Calculated properties

Q: What does HSE06 give for a substitutional N impurity neighboring a substitutional B impurity in diamond cubic elemental silicon [Fd-3m, No. 227] (net magnetization 0 μB (q = 0), 1 μB (q = -1)) (remark: such energies were too low in their lab check)?
A: The vertical emission energy for recombination of a conduction band electron with the defect in charge state 0 is 0.10 eV, the E_abs for electron photoemission to the conduction band from q = -1 (vertical) is 0.24 eV, the vertical emission energy for radiative hole capture at charge state -1 is 0.90 eV and the Franck-Condon photoionization energy for hole release from charge 0 is 1.05 eV.